Simulation summary

ωB97X-D3(BJ) predicts that the reactant complex of the gas-phase reaction HfCl4 + Si(OH)2(OSiH3)2 → Hf(OSi(OH)(OSiH3)2)Cl3 + HCl (singlet; second reactant: a molecular model of a geminal silanol; surface modeled: silica) has a relative entropy at 298 K and 1 bar (vs. separated reactants) of -208.5 J/(mol K), a Hf–O bond length (additional bond between the reactants) of 2.37 angstrom, a Mayer bond order of the extra hafnium–oxygen bond connecting the two reactant fragments of 0.30 and a Σq_Hirshfeld (atoms of reactant 1) of -0.28 e.
harmonic transition-state theory on optB88-vdW//rev-vdW-DF2 gives the reaction Ti(CH3CH(CH3)O)4(NH)* + H* → Ti(CH3CH(CH3)O)3(NH)* + CH3CH(CH3)OH* on N/Ti-terminated TiN(100) (remark: the same calculation in rev-vdW-DF2 missed its lab check on barriers; the saddle is only one stage's, and another may be higher; DFT didn't follow the whole path) a log10(k<sub>f</sub>/s⁻¹) at 200 °C, per site at unit coverages of 1.4, a log10(k<sub>f</sub>/s⁻¹) at 300 °C, per site at unit coverages of 3.5, a log10(k<sub>f</sub>/s⁻¹) at 400 °C, per site at unit coverages of 4.9 and a 300 °C reverse rate constant per site at unit coverages, log10(k/s⁻¹) of 7.7.
r²SCAN+rVV10//PBE0-D3(BJ) predicts that the gas-phase reaction Ir(C2H4)2Cp → Ir(C2H4)2 + Cp (remark: not checked against measurements) has an enthalpy change for the reaction at 298 K of 340.7 kJ mol⁻¹.
RPBE on r²SCAN+rVV10 geometries gives single Sc atom on freestanding graphene with a V3 defect (remark: the same calculation in r2SCAN+rVV10 missed its lab check) an adsorption energy at the most stable site, relative to the isolated atom (positive = bound) of 5.99 eV, an E<sub>TS</sub> − E<sub>free</sub> atom for penetration through the sheet of -5.82 eV, a most favourable site energy, adatom on the perfect sheet taken as zero of -5.13 eV and an energy at the top of the pass-through path measured from the adatom state on the pristine monolayer of -4.96 eV.